Computed values

## tetragonal Al4La2NOSi4 (P4/mmm)
MACE-MPA-0 (machine-learned potential) results
remark: doubtful: it relaxed to a cell whose proportions differ from the given one's by over 8%
bulk modulus: 121 GPa

## trigonal ordered Cs0.5K0.5PbAs (P3m1)
r2SCAN meta-GGA results
bulk modulus: 23 GPa

## monoclinic Al8IrNiPt4 (P2/m)
r2SCAN meta-GGA results
bulk modulus: 176 GPa

## triclinic C6H11NO5 (P1)
rVV10 results
bulk modulus: 25 GPa

## monoclinic AgAu3Sb (C2/c)
r2SCAN meta-GGA results
bulk modulus: 101 GPa

## trigonal BeGeNa2P2 (P3m1)
N12 results
bulk modulus: 47 GPa

## orthorhombic CoTa3W2 (Cmmm)
PET-OMat-S (machine-learned potential) results
bulk modulus: 222 GPa

## Al2TeS4 (C2/m)
rev-vdW-DF2 results
bulk modulus: 22 GPa

## tetragonal Ca2Ir4LiSi3 (P-4m2)
DFT (PBEsol) results
bulk modulus: 150 GPa

## cubic BeCu3O4 (P-43m)
SevenNet-0 (machine-learned potential) results
remark: doubtful: the cell is unstable against strain in DFT
bulk modulus: 142 GPa

## lonsdaleite Si
CHGNet 0.3.0 (machine-learned potential) results
bulk modulus: 85 GPa
measured: Si (diamond, Fd-3m): bulk modulus = 98.8 GPa

## tetragonal As3Be4Cs (P4/mmm)
DFT (PBEsol) results
bulk modulus: 50 GPa

## tetragonal AgCdCsSe2 (I-4m2)
DFT (PBEsol) results
bulk modulus: 28 GPa

## monoclinic Co2NiPd (P21/m)
DFT (PBEsol) results
bulk modulus: 219 GPa

## tetragonal FePt5V2 (P-4m2)
MACE-MPA-0 (machine-learned potential) results
bulk modulus: 232 GPa

## tetragonal Co4Pt (I4/m)
PET-OMat-S (machine-learned potential) results
bulk modulus: 148 GPa